First-principles data

sX-LDA run on LiAlSi2O6 (space group C222) finished: computed smallest direct gap = 6.788 eV
GGA-PBEsol run on AgAu (space group P4/nmm) finished: formation energy = -0.03 eV/atom [measured: Ag0.5Au0.5 (alloy, Fm-3m): formation enthalpy -0.95 kcal/mol (solid solution)]
GGA-PBEsol run on TiGe3O8 (space group C2/m) finished: volume = 9.7 Å³/atom
PET-MAD-S 1.6 (machine-learned potential) run on V4WRu (space group Cmmm), -3% biaxial strain in the (001) plane, other dimensions held finished: lowest optical phonon at the zone centre (negative if imaginary) = 170.2 cm⁻¹